DFT results

1. Ba2LaCr2TaO8 (P4/mmm): r2SCAN+U mean Bader atomic volume of barium 21.6 Å³, mean Bader atomic volume of lanthanum 17.4 Å³, mean Bader atomic volume of chromium 10.7 Å³, mean Bader atomic volume of tantalum 8.9 Å³, mean Bader atomic volume of oxygen 12.6 Å³
2. monoclinic Sr2HgBr6 (P2_1/c): r2SCAN+rVV10 mean Bader atomic volume of strontium 19.4 Å³, mean Bader atomic volume of mercury 20.6 Å³, mean Bader atomic volume of bromine 35.6 Å³
3. tetragonal Ti4MnCo (P4/mmm): r2SCAN mean Bader atomic volume of titanium 13.6 Å³, mean Bader atomic volume of manganese 19.3 Å³, mean Bader atomic volume of cobalt 17.8 Å³
4. hexagonal Zr5RuSb3 (P6_3/mcm): r2SCAN mean Bader atomic volume of zirconium 16.1 Å³, mean Bader atomic volume of ruthenium 22.1 Å³, mean Bader atomic volume of antimony 29.8 Å³
5. orthorhombic LaMgIn2 (Cmcm): r2SCAN mean Bader atomic volume of lanthanum 26.5 Å³, mean Bader atomic volume of magnesium 8.7 Å³, mean Bader atomic volume of indium 36.4 Å³
6. orthorhombic YNbNi10 (Pmmm): r2SCAN mean Bader atomic volume of yttrium 14.0 Å³, mean Bader atomic volume of niobium 14.4 Å³, mean Bader atomic volume of nickel 12.3 Å³
7. trigonal PaPuMoO6 (P-31c): r2SCAN+U mean Bader atomic volume of protactinium 15.8 Å³, mean Bader atomic volume of plutonium 16.9 Å³, mean Bader atomic volume of molybdenum 12.3 Å³, mean Bader atomic volume of oxygen 14.0 Å³
8. rhombohedral Li2ScIO6 (R3): r2SCAN mean Bader atomic volume of lithium 3.0 Å³, mean Bader atomic volume of scandium 8.4 Å³, mean Bader atomic volume of iodine 8.2 Å³, mean Bader atomic volume of oxygen 13.6 Å³
9. rhombohedral V2RhC (R3m): r2SCAN mean Bader atomic volume of vanadium 8.8 Å³, mean Bader atomic volume of rhodium 17.8 Å³, mean Bader atomic volume of carbon 10.0 Å³
10. monoclinic Zr5S2 (C2/c): r2SCAN mean Bader atomic volume of zirconium 19.2 Å³, mean Bader atomic volume of sulfur 20.7 Å³
11. orthorhombic SrCu2GaAl (Imm2): r2SCAN mean Bader atomic volume of strontium 18.5 Å³, mean Bader atomic volume of copper 19.7 Å³, mean Bader atomic volume of gallium 24.4 Å³, mean Bader atomic volume of aluminum 13.0 Å³
12. rhombohedral Na2AuInI6 (R3): r2SCAN+rVV10 mean Bader atomic volume of sodium 10.1 Å³, mean Bader atomic volume of gold 31.2 Å³, mean Bader atomic volume of indium 18.2 Å³, mean Bader atomic volume of iodine 48.1 Å³
13. orthorhombic Rb4K3O2I3 (Immm): r2SCAN+rVV10 mean Bader atomic volume of rubidium 29.1 Å³, mean Bader atomic volume of potassium 22.5 Å³, mean Bader atomic volume of oxygen 21.4 Å³, mean Bader atomic volume of iodine 60.4 Å³
14. Ba2CuZnO4 (P4/mmm): r2SCAN+U mean Bader atomic volume of barium 24.3 Å³, mean Bader atomic volume of copper 10.1 Å³, mean Bader atomic volume of zinc 22.6 Å³, mean Bader atomic volume of oxygen 14.7 Å³
15. Nb5Ga2Sb (I4/mcm): r2SCAN mean Bader atomic volume of niobium 16.8 Å³, mean Bader atomic volume of gallium 16.7 Å³, mean Bader atomic volume of antimony 23.9 Å³
16. orthorhombic Y6Mg5Au (Cmmm): r2SCAN mean Bader atomic volume of yttrium 22.0 Å³, mean Bader atomic volume of magnesium 29.4 Å³, mean Bader atomic volume of gold 41.9 Å³
17. tetragonal Rb2TlHoF6 (I4/m): r2SCAN mean Bader atomic volume of rubidium 28.1 Å³, mean Bader atomic volume of thallium 29.1 Å³, mean Bader atomic volume of holmium 12.9 Å³, mean Bader atomic volume of fluorine 17.8 Å³
18. monoclinic K2CdPH (P2_1/m): r2SCAN mean Bader atomic volume of potassium 22.8 Å³, mean Bader atomic volume of cadmium 21.6 Å³, mean Bader atomic volume of phosphorus 37.1 Å³, mean Bader atomic volume of hydrogen 16.7 Å³
19. monoclinic Au(H5O2)(NO3)4·H2O (C2/c): r2SCAN+rVV10 mean Bader atomic volume of gold 16.3 Å³, mean Bader atomic volume of nitrogen 5.4 Å³, mean Bader atomic volume of hydrogen 1.6 Å³, mean Bader atomic volume of oxygen 14.6 Å³
20. monoclinic Y4OsCl4 (C2/c): r2SCAN+rVV10 mean Bader atomic volume of yttrium 16.8 Å³, mean Bader atomic volume of osmium 37.5 Å³, mean Bader atomic volume of chlorine 30.0 Å³
21. monoclinic EuGdAuTe3 (P2_1/m): r2SCAN+rVV10 mean Bader atomic volume of europium 21.6 Å³, mean Bader atomic volume of gadolinium 18.2 Å³, mean Bader atomic volume of gold 24.1 Å³, mean Bader atomic volume of tellurium 39.2 Å³
22. orthorhombic ZnCr2O(PO4)2 (Pnma): r2SCAN+U mean Bader atomic volume of zinc 10.4 Å³, mean Bader atomic volume of chromium 7.8 Å³, mean Bader atomic volume of phosphorus 2.7 Å³, mean Bader atomic volume of oxygen 13.7 Å³
23. monoclinic MgTi3Se6 (P2_1/m): r2SCAN+rVV10 mean Bader atomic volume of magnesium 5.6 Å³, mean Bader atomic volume of titanium 10.3 Å³, mean Bader atomic volume of selenium 29.4 Å³
24. monoclinic K2PmTbSe4 (P2/m): r2SCAN+rVV10 mean Bader atomic volume of potassium 21.3 Å³, mean Bader atomic volume of promethium 19.2 Å³, mean Bader atomic volume of terbium 17.2 Å³, mean Bader atomic volume of selenium 38.9 Å³
25. tetragonal BaSc2Pt2 (I4/mmm): r2SCAN mean Bader atomic volume of barium 26.8 Å³, mean Bader atomic volume of scandium 12.5 Å³, mean Bader atomic volume of platinum 35.2 Å³
26. YMg7Cu5 (Imm2): r2SCAN mean Bader atomic volume of yttrium 18.7 Å³, mean Bader atomic volume of magnesium 8.6 Å³, mean Bader atomic volume of copper 29.7 Å³
27. rhombohedral BaPdZn2 (R-3m): r2SCAN mean Bader atomic volume of barium 30.6 Å³, mean Bader atomic volume of palladium 27.1 Å³, mean Bader atomic volume of zinc 19.4 Å³
28. orthorhombic BaYAgS3 (Cmcm): r2SCAN mean Bader atomic volume of silver 19.0 Å³, mean Bader atomic volume of barium 26.4 Å³, mean Bader atomic volume of yttrium 14.5 Å³, mean Bader atomic volume of sulfur 28.9 Å³
29. ZrCu2Al2 (P4/nmm): r2SCAN mean Bader atomic volume of zirconium 15.8 Å³, mean Bader atomic volume of copper 21.9 Å³, mean Bader atomic volume of aluminum 9.0 Å³
30. rhombohedral La2ScNi9 (R-3m): r2SCAN mean Bader atomic volume of lanthanum 19.3 Å³, mean Bader atomic volume of scandium 11.2 Å³, mean Bader atomic volume of nickel 13.6 Å³
31. tetragonal Ca2GeN2 (P4_2/mbc): r2SCAN mean Bader atomic volume of calcium 12.5 Å³, mean Bader atomic volume of germanium 18.3 Å³, mean Bader atomic volume of nitrogen 17.4 Å³
32. K2LiTaSe4 (Fddd): r2SCAN+rVV10 mean Bader atomic volume of potassium 23.3 Å³, mean Bader atomic volume of lithium 3.7 Å³, mean Bader atomic volume of tantalum 16.1 Å³, mean Bader atomic volume of selenium 43.0 Å³